Simulation summary

crystal & space group & theory & result \\
\hline
VMoIr$_{2}$ & No. 123 & r2SCAN & density of states at the Fermi level with spin-orbit coupling 0.82 per eV per atom \\
La$_{2}$Rh$_{3}$ & No. 64 & r2SCAN & DOS at the Fermi level 0.90 per eV per atom \\